When HfRhIn (Cmcm, No. 63) is calculated with r2SCAN, the In-site Vzz is 11.9 ×10²¹ V/m², the EFG asymmetry parameter η at the In site is 0.53, the abs(CQ) for In is 222 MHz and the highest zero-field quadrupole resonance frequency of the In nuclei is 36.2 MHz.

We ran r2SCAN on Nb6RhGa (Pm-3) and found that its real part of the dielectric function at 633 nm is -12 and its imaginary dielectric function ε2(633 nm) is 33.

We ran r2SCAN on Mg2CuIn (P6_3/mmc, No. 194) and found that its G-modulus is 30.0 GPa, its E is 77.4 GPa, its Poisson's ratio is 0.29, its density is 4.92 g cm⁻³, its bulk modulus under hydrostatic loading is 60.7 GPa and its AU is 0.55.

When RbFeS2 (C2/c, No. 15) is calculated with r2SCAN+rVV10, the bulk modulus divided by modulus of rigidity is 2.14, the longitudinal speed of sound is 3.35 km s⁻¹, the shear sound velocity is 1.80 km s⁻¹, the average speed of sound is 2.00 km s⁻¹, the Debye temperature (ΘD) is 201 K and the κph,min is 0.44 W/m-K.

When LaPtGa6 (P4/mmm) is calculated with r2SCAN, the absorption cross section per unit volume of a small sphere in water from 400 to 700 nm is 12 μm²/μm³ and the absorption cross section per unit volume of a small sphere in water from 700 to 1350 nm is 5.0 μm²/μm³.

When CsYbAlSe3 (Cmcm) is calculated with r2SCAN+rVV10, the ΔHf is -1.6 eV atom⁻¹.

When RhCu2Au (P4/mmm, No. 123) is calculated with r2SCAN, the elastic constant C11 is 187 GPa, the elastic constant C12 is 179 GPa, the elastic constant C13 is 169 GPa, the elastic constant C33 is 220 GPa, the elastic constant C44 is 93.4 GPa and the elastic constant C66 is 111 GPa.

When BaLaAg10 (Pmmm) is calculated with r2SCAN, the ρλ along the worst axis is 27.6 ×10⁻¹⁶ Ω m².

We ran r2SCAN+rVV10 on La3Se2S (P-3m1, No. 164) and found that its ΔHf is -2.3 eV atom⁻¹.

When Fe5Co6Al (Immm, No. 71) is calculated with r2SCAN, the volume is 11 Å³/atom.

We ran r2SCAN+rVV10 on Sr3As2 (P-3m1) and found that its volume is 32 Å³/atom.

We ran HSE06 on NaCuPS4 (I4/mcm, No. 140) and found that its max abs(m) in Cu atomic spheres is 0.44 Bohr magnetons.

We ran r2SCAN shifted to the HSE06 gap on rhodium diarsenide (P2_1/c, No. 14) and found that its long-wavelength refractive index is 4.78, its optical dielectric constant is 22.8, its real part of the complex refractive index at 589 nm is 4.80, its long-wavelength Δn is 0.288, its birefringence value (Δn) at λ = 589 nm is 1.002 and its threshold energy for direct absorption of 1 per micrometer is 0.81 eV.

When Y2CuIn8 (P4/mmm, No. 123) is calculated with r2SCAN, the unscreened free-electron (Drude) plasma energy is 4.98 eV, the lowest unscreened intraband plasma energy over electric-field directions is 4.21 eV, the position of the lowest plasmon resonance is 11.99 eV, the plasmonic figure of merit −ε′/ε″ at 633 nm is 0.62, the solar absorptance of an opaque sample is 28 % and the daylight transmission at 10 nm thickness is 16 %.

We ran r2SCAN on Mg4IrAg2 (R-3m) and found that its absorption cross section per unit volume of a small sphere in water from 400 to 700 nm is 19 μm²/μm³ and its absorption cross section per unit volume of a small sphere in water from 700 to 1350 nm is 6.5 μm²/μm³.

We ran r2SCAN + SOC on cubic calcium zirconium hexafluoride and found that its linear spin-splitting coefficient of the conduction band is 0.00 eV Å.